DFT results

Y4SbS3 (Cmmm) | MACE-MPA-0 (machine-learned potential) | formation energy -1.75 eV per atom
Ga4TeSeS2 (Cm, No. 8) | rVV10 | formation energy -0.57 eV per atom
AlY2LuO6 (P3m1, No. 156) | DFT-HSE06 | formation energy -3.29 eV per atom
YScCSe (P-3m1, No. 164) | DFT-r2SCAN | formation energy -1.40 eV per atom
CuCdZnO3 (P-3m1, No. 164) | vdW-DF2 | formation energy -1.06 eV per atom
Mg2Cd2ZnTe5 (I-4m2, No. 119) | PET-MAD-S 1.6 (machine-learned potential) | formation energy -0.78 eV per atom
AlAu3 (Pm-3m, No. 221) | r2SCAN+D3(BJ) | formation energy -0.16 eV per atom
YNi2Cu4 (I4/mmm, No. 139) | DFT-PBEsol | formation energy -0.17 eV per atom
Rb2K2BeP2 (R3m, No. 160) | r2SCAN+D3(BJ)-ATM | formation energy -0.50 eV per atom
RuIrNiAl3 (P4mm, No. 99) | r2SCAN+rVV10 | formation energy -0.84 eV per atom
Zr6HfAl (P-6m2, No. 187) | MACE-MPA-0 (machine-learned potential) | formation energy -0.10 eV per atom
MgYIr4 (F-43m) | rVV10 | formation energy -0.54 eV per atom
IrCuAl2 (P63mc) | MACE-MPA-0 (machine-learned potential) | formation energy -0.55 eV per atom
HfV5 (Cmmm, No. 65) | DFT-HSE06 | formation energy 0.14 eV per atom
Cd4SSe2Te (I-4, No. 82) | GAM (remark: doubtful: it includes the strain energy of another functional's geometry) | formation energy -0.44 eV per atom
Sc4Ge2Br3Cl (Cm, No. 8) | rVV10 | formation energy -1.51 eV per atom
LaInSiSn (Pmmm, No. 47) | DFT-r2SCAN | formation energy -0.39 eV per atom
TaMo3CN (Imm2, No. 44) | PET-OMAD-S (machine-learned potential) | formation energy -0.40 eV per atom
MnGe2I6 (C2/m, No. 12) | rVV10 | formation energy -0.72 eV per atom
Hg2Cd4SeTe5 (P3m1, No. 156) | DFT-r2SCAN | formation energy -0.44 eV per atom
SrSnSe2 (Cm, No. 8) | DFT-PBEsol | formation energy -1.26 eV per atom
NaO3At (R3c, No. 161) | optB88-vdW (remark: doubtful: it includes the strain energy of another functional's geometry) | formation energy -1.17 eV per atom
CuAuSn8 (C222, No. 21) | DFT-HSE06 | formation energy 0.05 eV per atom
InAlSb2 (Pmmn) | optB86b-vdW (remark: doubtful: it includes the strain energy of another functional's geometry) | formation energy 0.02 eV per atom
In5P3As2 (C2, No. 5) | r2SCAN+SOC | formation energy -0.38 eV per atom
CsAlSe3 (Cc) | DFT-HSE06 | formation energy -1.06 eV per atom
TiNbAl2 (P4/mmm, No. 123) | DFT-r2SCAN | formation energy -0.44 eV per atom
Ti2Pd2GeSi (R3m, No. 160) | DFT-PBEsol | formation energy -0.69 eV per atom
Pt3Zn (P4/mmm, No. 123) | DFT (LDA) | formation energy -0.27 eV per atom
Rb2GaH5 (I4mm, No. 107) | DFT-PBEsol | formation energy -0.15 eV per atom
ZrNi4Cu (F-43m) | DFT-PBEsol | formation energy -0.38 eV per atom
tetragonal BaNi2As2 (I4/mmm) | SevenNet-l3i5 (machine-learned potential) | formation energy -0.68 eV per atom